Calculated properties

compound & space group & method & work function [eV] \\
\hline
Ti$_2$ReB$_2$(201) slab & P4/mbm, No. 127 & r²SCAN & 4.51 \\